First-principles data

A neutral Sb vacancy defect (site 4 of 4) in ordered Ta0.25Nb0.75Sb (Pmm2, orthorhombic) (32-atom simulation cell, with respect to the elemental phases) was studied in MACE-MPA-0 (machine-learned potential), where its formation energy E_f equals 2.83 eV. A neutral Cd vacancy defect in stannite SnCdCu2S4 (32-atom host supercell) was studied in r²SCAN+rVV10 (remark: doubtful: the moment doesn't fit the electron count, so bands are partly filled on this k-mesh), where its total spin moment m_s of the cell equals 0.779 Bohr magnetons and its highest spin magnetic moment among all atomic sites equals 0.050 Bohr magnetons. B substituting for P in Ir2P (Fm-3m) (1 in 8) was studied in DFT (PBEsol) (remark: doubtful: it includes the strain energy of another functional's geometry), where its substitution energy equals 1.72 eV. Substitutional Se on the As site (next to 3 Ga and 1 In) in ordered In0.75Ga0.25P0.5As0.5 (R3m, rhombohedral) (substitution level 1/8) was studied in DFT (r2SCAN) (remark: doubtful), where its theoretical widest band gap in the vicinity of the Fermi level equals 0.209 eV. A freestanding sheet of BiSbSe2Te (R3m, rhombohedral) (1-layer) was studied in revPBE+D3(BJ), where its cleavage energy E_cl equals 0.65 J/m2. Within DFT (PBE), a (101)-oriented slab of CuO (roughly 10 Å in thickness, outermost O sites occupied by Se) is found to have a DOS near E_F (about ±0.2 eV) of 0.502 states/eV per atom. A neutral Ge vacancy defect (site 5 of 5) in ordered Ge0.625Si0.375 (P3m1, trigonal) (32-atom host supercell, Si-rich regime) was studied in DFT (r2SCAN), where its formation energy E_f equals 3.44 eV. Within DFT (LDA), a neutral Se self-interstitial in 1T-TiSe2 (P-3m1, trigonal) (27-atom host supercell) is found to have a DOS near E_F (about ±0.4 eV) of 0.417 states/eV per atom. Within PW91, a (100)-oriented Al5Ag surface (C2/m, monoclinic) (21.2 Å thick film) (remark: doubtful) is found to have a DOS near E_F (about ±0.2 eV) of 0.379 states/eV per atom. Substitutional Se on the Cl site (site 1 of 2) in Rb4HCl3 (P4/mmm, tetragonal) (substitution level 1/12) was studied in DFT (PBEsol) (remark: doubtful), where its highest spin magnetic moment among all atomic sites equals 0.214 Bohr magnetons. Within r²SCAN+SOC, a (010)-oriented WTi3CN surface (Imm2, orthorhombic) (4.3 Å thick film) is found to have a theoretical bandgap of 0.00 eV. a (11-20)-oriented YKS2 surface (R-3m, rhombohedral) (4.1 Å thick film) was studied in r²SCAN+D3(BJ), where its surface energy equals 0.71 J/m2.